Calculated properties

## amorphous SiO$_{2}$ surface model (OH coverage = 4.1 nm⁻²), band of the Si-O stretch of OH bonded to Si (mixed with the motion of the slab's own bonds; one mode per cell) at the reacting site after the step O-H* + (O)2HfCl2* → (O)3HfCl* + HCl (earlier: HfCl4 binds at O-H and loses Cl as HCl, then the grafted group loses Cl as HCl to another O-H), cell area 1.5 nm²
r²SCAN+rVV10 results
remark: one small patch, and a learned potential made the glass; the product may have lower forms
⟨d⟩ of the stretching bonds: 1.624 Å
longitudinal interatomic force constant (Cartesian IFC) of the bond: 27.7 eV/Å²
portion of the band attributable to the stated motion: 62 %